Simulation summary

The Re_{Fe} defect in L12 FeNi3 (space group Pm-3m, No. 221) (1 in 8) was studied in mBEEF, where its average DOS within approximately ±0.4 eV of the Fermi level equals 0.662 states/eV per atom, its spin polarisation near the Fermi level equals -44.78 %, its total spin moment m_s of the cell equals 38.44 μB and its highest spin magnetic moment among all atomic sites equals 3.249 μB.
a CdPb3S4(100) slab (space group Imm2, No. 44) (8.1 Å film) was studied in optB88-vdW, where its conduction band minimum below the vacuum level equals 3.48 eV.